Simulation summary

Formula  Space group  System  Theory  Remark  Density of electronic states g(E) within roughly 0.4 eV on either side of the Fermi level [states/eV per atom]
CuSbF6  P-31c  Cd substituting for Cu, 1 in 6  r²SCAN+D4  -  0.158
TaTiBa2O6  #225  -  DFT (PBEsol)  doubtful  0.209
MgZr3  Pmmn  neutral Mg vacancy, 32-atom cell  r²SCAN-L  -  1.187
BiTi4Hf2Sb  #2  -  vdW-DF  -  0.806